Calculated properties

r²SCAN with spin–orbit coupling + Boltzmann transport with a constant mean free path gives V$_2$Nb$_4$Si$_5$ (space group Ibam, #72) (at the r2SCAN equilibrium geometry, lattice constants ordered c < a < b) (remark: the same calculation in r2SCAN missed its lab check; a component's sign depends on the scattering that is assumed) an ordinary weak-field Hall coefficient at 295 K (negative if electron-like) (field along a) of -2.64 ×10⁻¹⁰ m³/C, an ordinary weak-field Hall coefficient at 295 K (negative if electron-like) (field along b) of -2.07 ×10⁻¹⁰ m³/C, an ordinary weak-field Hall coefficient at 295 K (negative if electron-like) (field along c) of 0.404 ×10⁻¹⁰ m³/C and an ordinary weak-field Hall coefficient at 295 K (negative if electron-like) (averaged over directions) of -1.44 ×10⁻¹⁰ m³/C.